DFT results

When Sc4InN5 (I4/m) is calculated with DFT (LDA), the hole conductivity effective mass (directional harmonic mean) is 0.427 mₑ.
When Mg2CdZn3O6 (Cm) is calculated with r2SCAN+D3(BJ)-ATM, the enthalpy of formation is -1.96 eV/atom.
We ran DFT-PBE on the (110) surface plane of c-boron arsenide (5.1 Å thick layer) and found that its mean nearest-neighbour distance is 2.055 angstrom, its separation of the film's two opposite outermost atomic planes is 3.804 angstrom and its shortest nearest-neighbor distance is 2.041 angstrom.
We ran DFT-PBEsol on a nanosheet of BiSb3Te6 and found that its VBM depth below vacuum is 5.08 eV.